Simulation summary

HISS predicts that a Ga dangling bond (backed by two As and one O) with added OH near the interface of Al2O3 on cation-terminated In0.5Ga0.5As(001) (0.4 Å into the In0.5Ga0.5As from interface 1, the upper cation-terminated (001) face of In0.5Ga0.5As against Al2O3) (remark: one site in one model; shallow levels aren't counted; a lower structure may be missing) has an equilibrium defect charge state across the full band gap of In<sub>0.5</sub>Ga<sub>0.5</sub>As of 0.00 e.